First-principles data

Within r²SCAN+rVV10, the olivine lithium tetrabromozincate (210) surface is found to have a VBM depth below vacuum of 7.33 eV.
Within optB86b-vdW, LiAl₅ [No. 63] is found to have a V/N of 16.5 A^3/atom.
LiBa₄Ge₂ON₅ [No. 2] was studied in HSE06 hybrid DFT, where its theoretical energy gap equals 2.79 eV.
ScGaN2 [Pmc21] was studied in r2SCAN meta-GGA (remark: without LO-TO splitting), where its highest-frequency Γ mode without LO–TO splitting equals 672 cm^-1.